{"compound": "B3 beryllium telluride", "system": "+4.5% shear strain between [110] and [001]", "measured": "unstrained BeTe (F-43m): band gap = 2.8 eV (indirect)", "method": "DD-RSH-CAM", "calculated electronic band gap [eV]": 2.70}
{"compound": "copper indium telluride (CuInTe2)", "space_group": "I-42d", "system": "-2% uniaxial strain along [100]", "measured": "unstrained CuInTe2 (chalcopyrite, I-42d): band gap = 0.95 eV (298 K)", "method": "HISS", "calculated electronic band gap [eV]": 1.42}
{"compound": "LaNPtSi", "space_group": "P4/nmm", "method": "HISS", "calculated electronic band gap [eV]": 0.00}
{"compound": "Br6Cs2HgSn", "space_group": "R-3", "system": "+1.2% biaxial strain in the (0001) plane", "method": "GW (G0W0@HSE06)", "calculated electronic band gap [eV]": 1.37}
{"compound": "Mo2ReS5Te", "space_group": "Cm", "method": "r2SCAN-L", "calculated electronic band gap [eV]": 0.00}
{"compound": "BeSe2TeZn2", "space_group": "P3m1", "method": "MN12-SX", "calculated electronic band gap [eV]": 2.28}
{"compound": "CoIrLaZr2", "space_group": "Cmcm", "method": "HSE06", "calculated electronic band gap [eV]": 0.00}
{"compound": "AuCu5", "space_group": "P4/mmm", "method": "PBEsol+SOC", "calculated electronic band gap [eV]": 0.00}